formula; symmetry; theory; lowest optical phonon at the zone centre (negative if imaginary) [cm⁻¹]
rhombohedral ordered Ga0.4Al0.6As; R3m, No. 160; PET-MAD-S 1.6+D3(BJ) (machine-learned potential); 48.02
Fe3Ni2; C2/m; PET-OMat-S (machine-learned potential); 59.46
rhombohedral ordered Ga0.2Al0.8P; R3m, No. 160; PET-OMAD-S (machine-learned potential); 61.47
trigonal GaInNAs; P3m1, No. 156; GGA-PBE; 48.27